{"compound": "KCoO2", "space_group": "P4/nmm", "method": "r2SCAN+U", "density [g/cm³]": 3.78, "energy above competing phases [meV/atom]": -32, "measured": "density = 3.65 g/cm³ (tetragonal, powder, directly measured, not X-ray density)"}